Crystal & Symmetry & System & Method & Adsorption energy of NH3 by HSE06 [eV] \\
\hline
Li$_{2}$O$_{6}$TeTi & Pnn2 & (100) facet & the study of adsorption in HSE06 (starting from r2SCAN's structures) & -1.05 \\